Calculated properties

formula, space group, case, theory, result, expt.
TlLuS₂, R3̄m, -, GGA-PBEsol, lattice constant a 3.871 Å; unit cell dimension c 22.16 Å; density 7.682 g cm⁻³; ⟨dNN⟩ 2.793 Å; minimum distance from Lu to its nearest neighbors 2.672 Å; maximum first-shell Lu–neighbour separation r_max 2.672 Å, "a = 3.98, c = 22.59 Å (alpha-NaFeO2 type)"
CuPt-ordered Ga₂PAs, -, biaxially strained by -0.75% in the (112̄0) plane, GGA-PBEsol, lattice constant a 3.904 Å; unit cell dimension c 19.08 Å; density 4.824 g cm⁻³; ⟨dNN⟩ 2.367 Å; minimum distance from As to its nearest neighbors 2.408 Å; maximum first-shell As–neighbour separation r_max 2.434 Å, -
Nb₂TiVSe₈, C2/m, biaxially strained by +1.5% in the (001) plane, GGA-PBEsol, lattice constant a 11.37 Å; cell length b 6.928 Å; unit cell dimension c 6.358 Å; density 6.080 g cm⁻³; ⟨dNN⟩ 2.517 Å; minimum distance from Se to its nearest neighbors 2.482 Å, -
Ta₂WS₆, Cm, biaxially strained by +1.5% in the (001) plane, PBE+D3(BJ), lattice constant a 5.726 Å; cell length b 9.918 Å; unit cell dimension c 6.200 Å; density 7.319 g cm⁻³; ⟨dNN⟩ 2.438 Å; minimum distance from W to its nearest neighbors 2.427 Å, -
NiSBr, -, "freestanding sheet, +3% uniaxial strain along the shortest lattice vector", LDA, lattice constant a 3.407 Å; cell length b 4.499 Å; ⟨dNN⟩ 2.278 Å; height difference Δz between the highest and lowest atoms 5.213 Å; minimum distance from S to its nearest neighbors 2.229 Å; maximum first-shell S–neighbour separation r_max 2.297 Å, -
PbCdTe₂, P6̄m2, -, rev-vdW-DF2, lattice constant a 4.587 Å; unit cell dimension c 18.31 Å; density 5.722 g cm⁻³; ⟨dNN⟩ 2.911 Å; minimum distance from Te to its nearest neighbors 2.770 Å; maximum first-shell Te–neighbour separation r_max 3.059 Å, -
RuPt, P6̄m2, -, r²SCAN, lattice constant a 2.754 Å; unit cell dimension c 4.406 Å; density 16.99 g cm⁻³; ⟨dNN⟩ 2.717 Å; minimum distance from Pt to its nearest neighbors 2.717 Å; maximum first-shell Pt–neighbour separation r_max 2.754 Å, -
MnVN₂, R3̄m, -1% [112̄0] uniaxial strain, GGA-PBE, lattice constant a 2.891 Å; unit cell dimension c 14.49 Å; density 6.400 g cm⁻³; ⟨dNN⟩ 2.049 Å; minimum distance from V to its nearest neighbors 2.060 Å; maximum first-shell V–neighbour separation r_max 2.070 Å, -
KCaZrTaO₆, F4̄3m, external pressure of 8 GPa, r²SCAN, lattice constant a 8.012 Å; density 5.777 g cm⁻³; ⟨dNN⟩ 2.143 Å; minimum distance from Ca to its nearest neighbors 2.833 Å; maximum first-shell Ca–neighbour separation r_max 2.833 Å; volumetric change -3.889 %, -
Co3Pt2Cu3, P-4m2, +1.5% uniaxial strain along [001], GGA-PBEsol, lattice constant a 3.621 Å; unit cell dimension c 7.381 Å; density 13.00 g cm⁻³; ⟨dNN⟩ 2.556 Å; minimum distance from Pt to its nearest neighbors 2.552 Å; maximum first-shell Pt–neighbour separation r_max 2.619 Å, -
Ga₂Se₂Te, R3̄m, -, r2SCAN+D3(BJ), lattice constant a 3.774 Å; unit cell dimension c 28.58 Å; density 6.006 g cm⁻³; ⟨dNN⟩ 2.586 Å, -
Sc₂Fe₃Ge₅, Ibam, -, GGA-PBE, lattice constant a 9.312 Å; cell length b 12.05 Å; unit cell dimension c 5.452 Å, -